Computed values

[r2SCAN+rVV10] the coincidence interface of Rh(111) with N-terminated WC-type TaN(0001), matched at 16:13 surface cells, rotated by 13.9°, TaN strained by 1.5% and 1.5% (remark: not checked against measurements; an idealized interface): work of cleaving inside the Rh, leaving its interfacial layer attached = 5.17 J/m²
[r2SCAN+rVV10] coherent interface of Rh(111) with Ru(0001), 1:1 coincidence cell, rotation angle 0°, Ru strained by -0.6% and -0.6% (remark: not checked against measurements; an idealized interface): work of cleaving inside the Rh, leaving its interfacial layer attached = 5.16 J/m²
[PBEsol] the coincidence interface of Rh(111) with Si-terminated 3C-SiC(111), matched at 4:3 surface cells, rotated by 30°, SiC strained by 0.7% and 0.7% (remark: not checked against measurements; an idealized interface): work of cleaving inside the Rh, leaving its interfacial layer attached = 4.29 J/m²
[PBEsol] coincidence interface of Rh(111) with Ti(0001), 16:13 coincidence cell, rotation angle 13.9°, Ti strained by 1.6% and 1.6% (remark: not checked against measurements; an idealized interface): work of cleaving inside the Rh, leaving its interfacial layer attached = 3.63 J/m²
[r2SCAN] coincidence interface of Rh(111) with Ti-terminated TiN(111), 16:13 heterointerface supercell, azimuthal angle 13.9°, misfit strain of -0.4% and -0.4% accommodated in TiN (remark: not checked against measurements; an idealized interface): work of cleaving inside the Rh, leaving its interfacial layer attached = 3.40 J/m²